{"compound": "Cu7Ag(101) slab", "space_group": "P4/mmm", "system": "terminated by half a plane of Cu over Cu, Cu, Cu and Ag", "method": "r2SCAN meta-GGA", "shift of the outer Cu atoms toward the vacuum, relative to the slab midplane [Å]": -0.29}